Relaxed structures from a DFT study of Cd on In's site at the In core of the 30° Shockley partial in InP (F-43m)

They can include metastable forms and reference structures, such as a clean host or a free molecule. Learned potentials proposed many of the starting structures, and made any amorphous part.

The defect in the dipole's cell (CdIn287P288, charge -1), relaxed in r2SCAN:
576
Lattice="22.3452 -20.4671 0.9988 21.172 20.4671 -0.9253 0 0 16.707" pbc="T T T"
P 13.006 9.796 -0.409
In 27.55 7.216 -0.255
P 27.513 9.774 -0.256
In 15.434 10.648 -0.275
In 29.907 10.642 -0.339
P 17.895 6.389 -0.228
P 25.143 6.372 -0.196
In 20.314 7.23 -0.192
P 20.283 9.784 -0.206
In 22.696 10.631 -0.202
P 15.46 13.201 -0.249
P 22.698 13.187 -0.161
In 25.102 14.036 -0.196
In 17.879 14.054 -0.17
In 25.221 3.816 -0.136
P 17.955 16.609 -0.075
P 25.131 16.592 -0.112
In 20.373 17.468 -0.054
In 15.859 0.445 0.033
In 22.942 0.413 0.022
P 13.522 -0.478 0.14
In 27.998 -2.984 0.229
P 32.956 -3.742 0.334
In 13.548 -3.034 0.295
In 11.175 -6.566 0.486
In 32.935 -6.29 0.466
P 11.226 -4.049 0.496
P 8.736 -7.282 0.622
In 6.346 -3.005 0.741
Cd 35.391 -2.926 0.848
P 6.395 -0.441 0.875
In 4.06 0.47 0.997
P 42.96 -0.44 1.105
In 40.555 0.412 1.174
P 4.409 3.005 1.249
P 35.633 -0.395 1.325
In 6.859 3.837 1.307
P 6.924 6.393 1.421
In 35.931 3.882 1.526
P 9.977 -0.635 1.632
P 35.969 6.44 1.564
In 9.362 7.216 1.615
P 11.893 2.924 1.717
P 33.518 3.148 1.7
In 31.147 7.285 1.706
P 31.129 9.834 1.733
In 11.798 10.699 1.657
In 14.303 3.832 1.843
P 14.245 6.387 1.762
P 28.763 6.384 1.828
In 16.67 7.234 1.85
P 16.653 9.788 1.822
In 26.311 10.626 1.84
In 28.832 3.821 1.887
P 21.525 6.377 1.903
In 23.937 7.223 1.893
P 23.903 9.78 1.883
In 19.071 10.64 1.881
P 19.089 13.195 1.92
P 26.305 13.183 1.877
In 21.501 14.048 1.937
P 31.282 -0.449 1.979
P 19.184 2.976 1.952
P 26.429 2.968 1.956
In 21.598 3.822 1.967
P 21.566 16.605 2.03
In 23.974 17.469 2.002
P 24.176 -0.441 2.107
In 12.245 0.413 2.144
In 19.348 0.427 2.132
In 26.581 0.411 2.069
P 16.945 -0.426 2.184
P 19.528 -17.487 2.304
In 21.93 -16.623 2.254
P 22.006 -14.062 2.338
In 24.42 -13.211 2.343
In 21.995 -6.392 2.338
P 21.926 -3.837 2.261
In 17.101 -2.979 2.299
In 24.342 -2.993 2.267
In 33.537 0.67 2.309
In 17.198 -13.192 2.402
P 24.445 -10.651 2.372
P 17.201 -10.636 2.429
In 19.609 -9.793 2.377
In 26.866 -9.804 2.415
P 19.582 -7.236 2.358
P 26.856 -7.246 2.382
In 14.751 -6.404 2.449
P 14.707 -3.846 2.409
P 29.227 -3.833 2.354
In 31.664 -2.961 2.353
In 29.281 -6.388 2.451
In 9.963 -3.099 2.479
P 31.731 -10.679 2.557
In 12.374 -9.819 2.569
P 12.355 -7.267 2.611
P 34.169 -7.2 2.582
In 7.531 -6.435 2.719
In 36.606 -6.356 2.833
P 7.56 -3.882 2.779
In 7.826 0.432 2.805
P 36.668 -3.822 2.914
In 39.085 -3.019 3.034
P 2.975 -0.437 3.104
In 0.582 0.434 3.165
P 39.372 -0.462 3.251
In 36.979 0.387 3.347
P 8.136 2.932 3.378
P 37.105 2.975 3.586
In 10.593 3.731 3.744
P 10.586 6.314 3.726
In 34.774 7.269 3.668
In 32.379 3.99 3.816
P 32.342 6.522 3.801
In 13.002 7.224 3.831
P 13.006 9.794 3.766
In 29.925 10.657 3.833
P 17.888 6.375 3.95
In 27.558 7.234 3.917
P 27.524 9.792 3.919
In 15.434 10.642 3.903
P 15.458 13.196 3.928
P 15.526 2.973 3.968
P 30.036 2.967 3.965
In 17.955 3.82 4.025
In 25.221 3.821 4.036
P 25.152 6.378 3.978
In 20.308 7.225 3.986
P 20.286 9.782 3.969
In 22.7 10.635 3.975
P 22.715 13.194 4.013
In 17.877 14.047 4.013
In 25.123 14.052 3.979
In 30.135 0.383 4.1
P 22.816 2.97 4.062
P 17.957 16.602 4.122
P 25.192 16.615 4.062
In 20.368 17.464 4.133
P 20.582 -0.437 4.205
P 27.737 -0.45 4.195
In 15.66 0.428 4.235
In 22.978 0.418 4.186
P 23.131 -17.474 4.34
In 25.549 -16.611 4.343
In 20.72 -2.989 4.344
In 18.32 -16.625 4.402
P 25.63 -14.053 4.435
In 20.797 -13.207 4.432
P 23.208 -7.241 4.435
In 18.377 -6.394 4.45
P 18.317 -3.839 4.38
P 25.56 -3.845 4.376
In 27.984 -2.994 4.414
P 13.221 -0.433 4.37
P 18.392 -14.059 4.477
In 28.054 -13.204 4.5
P 20.814 -10.646 4.464
P 28.094 -10.643 4.515
In 16 -9.799 4.529
In 23.228 -9.799 4.457
P 15.974 -7.246 4.52
In 25.629 -6.4 4.459
P 33 -3.719 4.525
In 13.475 -2.985 4.476
P 13.601 -10.652 4.625
In 30.523 -9.786 4.624
P 30.538 -7.216 4.56
In 32.963 -6.297 4.642
In 11.113 -6.359 4.673
P 11.058 -3.766 4.689
P 8.732 -7.255 4.798
In 6.433 -2.997 4.908
In 35.49 -2.975 4.999
P 6.739 -0.437 4.998
In 4.292 0.43 5.139
In 33.598 0.654 5.11
P 42.886 -0.442 5.299
In 40.491 0.425 5.375
P 4.447 2.985 5.414
P 35.844 -0.468 5.486
In 6.884 3.821 5.464
P 6.935 6.383 5.583
In 35.954 3.899 5.685
P 35.976 6.451 5.747
In 9.366 7.215 5.783
In 11.799 10.687 5.834
P 11.841 2.89 5.924
P 33.567 3.106 5.868
P 14.23 6.363 5.942
In 31.138 7.299 5.906
P 31.125 9.844 5.916
In 14.274 3.8 6.031
In 28.817 3.828 6.031
P 28.756 6.39 6.002
In 16.659 7.218 6.026
P 16.652 9.775 5.997
In 26.31 10.62 6.016
P 19.191 2.975 6.125
P 26.418 2.97 6.13
In 21.604 3.821 6.142
P 21.527 6.376 6.077
In 23.939 7.22 6.066
P 23.903 9.776 6.059
In 19.072 10.629 6.056
P 19.097 13.185 6.093
P 26.299 13.175 6.059
In 21.509 14.045 6.109
P 31.474 -0.378 6.18
P 21.581 16.603 6.199
In 23.986 17.478 6.162
P 16.967 -0.435 6.28
P 24.149 -0.445 6.3
In 19.363 0.425 6.266
In 26.543 0.414 6.268
In 21.922 -16.617 6.434
P 21.923 -3.838 6.448
In 24.337 -2.995 6.45
P 19.516 -17.48 6.482
P 22.002 -14.057 6.516
In 24.415 -13.198 6.521
P 24.448 -10.64 6.548
P 19.58 -7.235 6.543
In 21.993 -6.393 6.52
P 14.708 -3.856 6.535
P 29.263 -3.811 6.523
In 17.1 -2.987 6.454
In 17.206 -13.189 6.579
P 17.203 -10.633 6.614
In 19.611 -9.792 6.558
In 26.871 -9.793 6.594
P 26.869 -7.233 6.558
In 14.756 -6.411 6.607
In 29.297 -6.373 6.628
In 31.694 -2.905 6.55
In 12.102 0.406 6.565
P 31.732 -10.68 6.731
In 12.374 -9.825 6.706
P 12.358 -7.274 6.7
P 34.164 -7.21 6.767
In 7.526 -6.45 6.907
In 9.927 -3.098 6.918
In 36.601 -6.393 7.012
P 7.529 -3.902 6.999
P 36.649 -3.839 7.134
In 39.086 -2.994 7.21
P 3.009 -0.426 7.194
In 7.682 0.45 7.231
In 0.61 0.436 7.283
P 39.311 -0.44 7.468
In 36.911 0.448 7.606
P 8.092 2.968 7.581
P 9.933 -0.625 7.744
P 37.099 3.007 7.768
In 34.759 7.281 7.847
In 10.561 3.751 7.941
P 10.576 6.328 7.905
P 13.007 9.795 7.944
In 32.369 3.9 7.957
P 32.351 6.458 7.966
In 12.998 7.225 8.008
In 29.906 10.643 8.016
P 15.555 2.977 8.141
P 30 2.999 8.13
P 17.897 6.385 8.124
In 27.549 7.217 8.099
P 20.286 9.781 8.147
P 27.512 9.775 8.098
In 15.437 10.636 8.077
P 15.469 13.194 8.102
In 30.184 0.448 8.209
P 22.811 2.967 8.243
In 17.97 3.835 8.196
In 25.219 3.817 8.217
P 25.142 6.373 8.158
In 20.315 7.227 8.161
In 22.699 10.629 8.152
P 22.702 13.184 8.193
In 17.891 14.045 8.183
In 25.105 14.035 8.157
P 25.135 16.591 8.243
P 27.785 -0.434 8.342
P 17.968 16.601 8.281
In 20.388 17.469 8.302
P 20.534 -0.432 8.391
In 15.859 0.444 8.387
In 22.94 0.414 8.374
P 23.141 -17.474 8.507
In 25.561 -16.613 8.502
P 25.577 -3.836 8.548
In 20.699 -2.984 8.521
P 13.521 -0.479 8.494
In 18.328 -16.623 8.588
P 25.634 -14.055 8.601
In 20.798 -13.207 8.612
P 20.819 -10.646 8.641
In 23.232 -9.797 8.636
P 23.216 -7.239 8.611
In 18.361 -6.39 8.629
In 25.636 -6.393 8.634
P 18.291 -3.832 8.559
In 13.548 -3.034 8.648
In 28.002 -2.98 8.582
P 18.393 -14.059 8.657
In 28.062 -13.217 8.667
P 28.094 -10.653 8.689
In 15.983 -9.795 8.707
P 15.953 -7.237 8.702
P 30.532 -7.223 8.74
P 32.975 -3.736 8.715
P 13.572 -10.626 8.804
In 30.522 -9.794 8.801
In 11.175 -6.566 8.84
In 32.956 -6.313 8.831
P 11.226 -4.049 8.85
P 8.736 -7.281 8.976
In 6.349 -3.005 9.095
In 35.419 -2.926 9.204
P 6.396 -0.441 9.229
In 4.061 0.471 9.352
P 42.963 -0.439 9.459
In 40.563 0.42 9.529
P 35.623 -0.394 9.645
P 4.409 3.005 9.603
In 6.86 3.837 9.66
P 6.923 6.393 9.774
In 35.927 3.88 9.879
P 35.967 6.436 9.917
P 9.977 -0.635 9.986
P 33.521 3.125 10.049
In 9.361 7.213 9.969
In 11.799 10.682 10.015
P 11.893 2.923 10.07
P 14.245 6.385 10.115
In 31.146 7.284 10.061
P 31.128 9.833 10.087
In 14.303 3.83 10.196
In 28.829 3.822 10.242
P 28.761 6.385 10.182
In 16.671 7.228 10.202
In 23.937 7.222 10.247
P 16.657 9.781 10.173
P 23.903 9.779 10.238
In 19.075 10.635 10.234
In 26.311 10.626 10.194
P 26.305 13.183 10.232
P 31.264 -0.456 10.332
P 19.183 2.975 10.306
P 26.426 2.969 10.309
In 21.598 3.822 10.322
P 21.524 6.376 10.258
P 19.095 13.191 10.274
In 21.506 14.045 10.29
In 26.576 0.413 10.422
P 21.572 16.603 10.385
In 23.978 17.469 10.356
P 16.945 -0.426 10.537
P 24.173 -0.442 10.459
In 12.245 0.413 10.498
In 19.347 0.427 10.486
In 21.934 -16.621 10.608
P 21.924 -3.838 10.613
In 24.338 -2.993 10.617
P 19.53 -17.484 10.658
P 22.005 -14.061 10.692
In 24.42 -13.21 10.696
P 24.445 -10.651 10.725
In 19.608 -9.795 10.73
P 19.581 -7.238 10.711
P 26.857 -7.246 10.735
In 21.994 -6.393 10.691
P 29.233 -3.836 10.704
In 17.101 -2.979 10.652
In 31.661 -2.954 10.75
In 33.511 0.656 10.698
In 17.198 -13.197 10.755
P 17.2 -10.64 10.782
In 26.867 -9.804 10.769
In 14.75 -6.404 10.803
In 29.282 -6.392 10.811
P 14.707 -3.846 10.763
In 9.963 -3.099 10.833
P 31.729 -10.681 10.913
In 12.372 -9.819 10.924
P 34.165 -7.214 10.949
P 12.354 -7.267 10.965
In 7.532 -6.434 11.073
P 7.561 -3.882 11.133
In 36.603 -6.394 11.18
In 7.826 0.432 11.159
P 36.657 -3.838 11.27
In 39.103 -3.013 11.378
P 2.975 -0.438 11.458
In 0.582 0.434 11.522
P 39.37 -0.462 11.6
In 36.975 0.364 11.725
P 8.136 2.932 11.732
P 37.097 2.955 11.933
In 34.772 7.266 12.022
In 10.593 3.73 12.098
P 10.585 6.312 12.08
P 13.006 9.788 12.123
In 32.381 3.978 12.166
P 32.343 6.511 12.152
In 13.002 7.219 12.185
In 29.924 10.658 12.187
P 15.526 2.972 12.322
P 30.034 2.963 12.317
P 17.888 6.375 12.305
P 25.151 6.378 12.333
In 20.308 7.225 12.34
In 27.557 7.234 12.272
P 20.286 9.781 12.325
P 27.523 9.792 12.274
In 15.434 10.635 12.251
In 22.699 10.634 12.329
P 15.46 13.188 12.274
In 25.122 14.052 12.334
P 22.815 2.97 12.416
In 17.954 3.819 12.38
In 25.22 3.82 12.391
P 22.715 13.194 12.369
In 17.878 14.046 12.363
P 25.192 16.615 12.417
P 27.728 -0.453 12.546
In 22.977 0.418 12.541
In 30.124 0.38 12.462
P 17.95 16.6 12.47
In 20.363 17.463 12.481
P 20.581 -0.438 12.559
In 15.661 0.428 12.589
P 23.131 -17.474 12.695
In 25.549 -16.611 12.698
P 18.316 -3.84 12.733
P 25.553 -3.848 12.724
In 20.719 -2.99 12.698
P 13.221 -0.433 12.724
In 18.315 -16.635 12.758
P 18.387 -14.068 12.831
P 25.629 -14.054 12.789
In 20.793 -13.212 12.786
P 20.81 -10.65 12.817
In 23.225 -9.802 12.81
P 23.204 -7.244 12.787
In 18.376 -6.395 12.803
In 25.626 -6.403 12.812
In 13.475 -2.985 12.83
In 27.975 -2.998 12.763
In 28.054 -13.206 12.855
P 28.092 -10.645 12.869
In 15.999 -9.801 12.882
P 15.973 -7.248 12.874
P 30.535 -7.219 12.918
P 32.991 -3.724 12.894
P 13.599 -10.655 12.978
In 30.521 -9.789 12.982
In 11.113 -6.358 13.027
In 32.96 -6.304 13.014
P 11.058 -3.766 13.044
P 8.731 -7.255 13.152
In 6.433 -2.997 13.263
In 35.475 -2.989 13.397
P 6.739 -0.437 13.352
In 4.292 0.429 13.493
In 33.597 0.635 13.498
P 42.878 -0.443 13.65
In 40.48 0.419 13.743
P 4.446 2.983 13.768
In 6.883 3.819 13.818
P 35.844 -0.479 13.859
P 6.934 6.38 13.937
In 35.952 3.889 14.04
P 35.974 6.443 14.098
In 9.365 7.212 14.137
P 33.564 3.095 14.222
In 11.796 10.688 14.19
P 11.841 2.889 14.278
P 14.23 6.363 14.298
In 31.139 7.297 14.256
P 31.126 9.842 14.267
In 14.274 3.8 14.385
In 28.818 3.826 14.386
P 21.527 6.376 14.432
P 28.756 6.389 14.354
In 16.658 7.222 14.38
In 23.939 7.221 14.421
P 16.648 9.779 14.352
P 23.902 9.777 14.414
In 19.068 10.633 14.409
In 26.309 10.62 14.371
P 19.091 13.189 14.448
P 26.298 13.175 14.414
P 31.462 -0.399 14.53
P 19.191 2.975 14.48
P 26.418 2.968 14.484
In 21.604 3.821 14.497
In 21.503 14.046 14.462
In 23.98 17.478 14.514
P 16.968 -0.435 14.634
In 19.363 0.426 14.621
In 26.543 0.412 14.625
P 21.574 16.604 14.551
P 24.148 -0.446 14.653
P 19.512 -17.484 14.837
In 21.918 -16.62 14.788
P 21.922 -3.84 14.801
In 17.101 -2.988 14.808
In 24.337 -2.997 14.802
P 21.999 -14.06 14.869
In 17.204 -13.193 14.933
In 24.411 -13.201 14.874
P 24.443 -10.644 14.901
In 19.609 -9.794 14.912
In 26.867 -9.798 14.948
P 19.579 -7.237 14.896
P 26.861 -7.239 14.911
In 21.992 -6.395 14.873
P 14.709 -3.856 14.889
P 29.238 -3.819 14.867
In 31.672 -2.933 14.936
In 12.102 0.406 14.919
P 17.201 -10.636 14.967
In 14.757 -6.412 14.96
In 29.287 -6.378 14.986
P 31.73 -10.684 15.086
In 12.374 -9.825 15.059
P 12.358 -7.275 15.054
P 34.165 -7.215 15.127
In 7.525 -6.45 15.261
In 9.927 -3.098 15.272
In 36.605 -6.379 15.354
P 7.529 -3.902 15.354
P 36.636 -3.856 15.485
P 3.006 -0.426 15.546
In 39.047 -3.01 15.557
In 0.605 0.433 15.637
In 7.681 0.449 15.585
P 39.294 -0.449 15.824
P 8.092 2.968 15.935
In 36.893 0.446 16.007
P 9.933 -0.625 16.097
P 37.101 3.012 16.12
In 34.762 7.28 16.199
In 10.561 3.751 16.295
In 32.368 3.904 16.311
P 10.576 6.328 16.259
P 32.351 6.461 16.316
In 12.997 7.228 16.363
P 15.555 2.978 16.495
P 30.001 2.996 16.482
In 17.969 3.839 16.55
In 30.191 0.444 16.568
P 22.812 2.967 16.597
P 20.535 -0.433 16.745
P 27.788 -0.436 16.695
P 23.137 -17.477 16.86
In 18.327 -16.62 16.943
In 25.557 -16.616 16.856
P 18.293 -3.832 16.913
P 25.572 -3.838 16.902
In 20.701 -2.985 16.876
P 18.393 -14.056 17.012
P 25.63 -14.059 16.954
In 20.798 -13.205 16.967
In 28.058 -13.222 17.021
P 28.088 -10.66 17.042
P 20.818 -10.646 16.995
In 23.231 -9.797 16.99
P 23.214 -7.24 16.965
In 18.362 -6.39 16.982
In 25.634 -6.394 16.988
In 15.984 -9.795 17.06
P 15.954 -7.237 17.055
P 30.522 -7.237 17.091
P 13.573 -10.627 17.156
In 30.514 -9.801 17.155
